Ca2RhAu3Ga4 in P-4m2 by r²SCAN => formation enthalpy -0.65 eV per atom